Computed values

| compound | space group | theory | 4p orbital population per Rb atom (occupied states) | band center ε_4p − E_VBM of occupied Rb states [eV] | 3d orbital population per Zn atom (occupied states) | band center ε_3d − E_VBM of occupied Zn states [eV] | 1s orbital population per H atom (occupied states) | band center ε_1s − E_VBM of occupied H states [eV] |
|---|---|---|---|---|---|---|---|---|
| BrH2O6RbSe2Zn | P2/c | r²SCAN | 6.0 | -8.56 | 10 | -4.48 | 0.4 | -6.89 |